First-principles data

formula  functional  remark  result
a single Zn adatom on Al(110)  transition-state theory on r2SCAN+rVV10  this method missed its lab check on barriers  rate constant k_hop(25 °C) per path, easiest direction 530000 s⁻¹; rate constant k_hop(100 °C) per path, easiest direction 1.2e+07 s⁻¹; rate constant k_hop(250 °C) per path, easiest direction 4.5e+08 s⁻¹; rate constant k_hop(400 °C) per path, easiest direction 3.3e+09 s⁻¹
isolated Rh adatom on single-layer MoTe2  transition-state theory on PBEsol with r2SCAN+rVV10's prefactor  the same calculation in r2SCAN+rVV10 missed its lab check on barriers  rate constant k_hop(25 °C) per path, easiest direction 9.2e-05 s⁻¹; rate constant k_hop(100 °C) per path, easiest direction 0.23 s⁻¹; rate constant k_hop(250 °C) per path, easiest direction 1800 s⁻¹; rate constant k_hop(400 °C) per path, easiest direction 250000 s⁻¹
a single Mg adatom on Ru(0001), with a full layer of H in fcc hollows  transition-state theory on rev-vdW-DF2 with r2SCAN+rVV10's prefactor  the same calculation in r2SCAN+rVV10 missed its lab check on barriers  rate constant k_hop(25 °C) per path, easiest direction 180000 s⁻¹; rate constant k_hop(100 °C) per path, easiest direction 6.3e+06 s⁻¹; rate constant k_hop(250 °C) per path, easiest direction 3.6e+08 s⁻¹; rate constant k_hop(400 °C) per path, easiest direction 3.4e+09 s⁻¹
a single Bi adatom on bare InP(110)  transition-state theory on HSE06//r2SCAN+rVV10 with r2SCAN+rVV10's prefactor  the same calculation in r2SCAN+rVV10 missed its lab check on barriers  rate constant k_hop(25 °C) per path, easiest direction 1.9e+06 s⁻¹; rate constant k_hop(100 °C) per path, easiest direction 2.9e+07 s⁻¹; rate constant k_hop(250 °C) per path, easiest direction 6.6e+08 s⁻¹; rate constant k_hop(400 °C) per path, easiest direction 3.7e+09 s⁻¹
isolated Mn adatom on Cu(110) under 1.5% biaxial compressive strain  transition-state theory on r2SCAN+rVV10  not checked against measurements  rate constant k_hop(25 °C) per path, easiest direction 5.9e+09 s⁻¹; rate constant k_hop(100 °C) per path, easiest direction 1.9e+10 s⁻¹; rate constant k_hop(250 °C) per path, easiest direction 7.2e+10 s⁻¹
Sb adatom on W(100)  transition-state theory on r2SCAN+rVV10  this method missed its lab check on barriers; the slab's magnetism may be an artefact  rate constant k_hop(25 °C) per path, easiest direction 2.5e-09 s⁻¹; rate constant k_hop(100 °C) per path, easiest direction 4.6e-05 s⁻¹; rate constant k_hop(250 °C) per path, easiest direction 3.3 s⁻¹; rate constant k_hop(400 °C) per path, easiest direction 1600 s⁻¹
Ni adatom on Hf(0001)  transition-state theory on r2SCAN+rVV10 with PBEsol's prefactor  this method missed its lab check on barriers; the program warned about an electronic state; the slab's magnetism may be an artefact  rate constant k_hop(25 °C) per path, easiest direction 7.8e+08 s⁻¹; rate constant k_hop(100 °C) per path, easiest direction 4.1e+09 s⁻¹; rate constant k_hop(250 °C) per path, easiest direction 2.7e+10 s⁻¹; rate constant k_hop(400 °C) per path, easiest direction 7.7e+10 s⁻¹
isolated F adatom on single-layer WS2  transition-state theory on HSE06//r2SCAN+rVV10 with r2SCAN+rVV10's prefactor  the same calculation in r2SCAN+rVV10 missed its lab check on barriers  rate constant k_hop(25 °C) per path, easiest direction 75 s⁻¹; rate constant k_hop(100 °C) per path, easiest direction 11000 s⁻¹; rate constant k_hop(250 °C) per path, easiest direction 3.3e+06 s⁻¹; rate constant k_hop(400 °C) per path, easiest direction 7.9e+07 s⁻¹
isolated Ti adatom on Ir(111) under 1.5% biaxial tensile strain  transition-state theory on r2SCAN+rVV10  not checked against measurements  rate constant k_hop(25 °C) per path, easiest direction 82000 s⁻¹; rate constant k_hop(100 °C) per path, easiest direction 2.8e+06 s⁻¹; rate constant k_hop(250 °C) per path, easiest direction 1.6e+08 s⁻¹; rate constant k_hop(400 °C) per path, easiest direction 1.5e+09 s⁻¹
P adatom on Rh(111)  transition-state theory on r2SCAN+rVV10 with PBEsol's prefactor  this method missed its lab check on barriers; the slab's magnetism may be an artefact  rate constant k_hop(25 °C) per path, easiest direction 79000 s⁻¹; rate constant k_hop(100 °C) per path, easiest direction 3e+06 s⁻¹; rate constant k_hop(250 °C) per path, easiest direction 1.9e+08 s⁻¹; rate constant k_hop(400 °C) per path, easiest direction 1.9e+09 s⁻¹
single Ti adatom on monolayer h-BN under 3% of biaxial tension  transition-state theory on rev-vdW-DF2 with r2SCAN+rVV10's prefactor  the same calculation in r2SCAN+rVV10 missed its lab check on barriers; a closer site of lower spin may have been missed  rate constant k_hop(25 °C) per path, easiest direction 8.1e+08 s⁻¹; rate constant k_hop(100 °C) per path, easiest direction 4.7e+09 s⁻¹; rate constant k_hop(250 °C) per path, easiest direction 3.5e+10 s⁻¹; rate constant k_hop(400 °C) per path, easiest direction 1.1e+11 s⁻¹
single Ti atom adsorbed on monolayer 1T-ZrS2  transition-state theory on rev-vdW-DF2 with r2SCAN+rVV10's prefactor  the same calculation in r2SCAN+rVV10 missed its lab check on barriers; assumes that the spin changes freely along the path  rate constant k_hop(25 °C) per path, easiest direction 4.2e-07 s⁻¹; rate constant k_hop(100 °C) per path, easiest direction 0.0031 s⁻¹; rate constant k_hop(250 °C) per path, easiest direction 78 s⁻¹; rate constant k_hop(400 °C) per path, easiest direction 22000 s⁻¹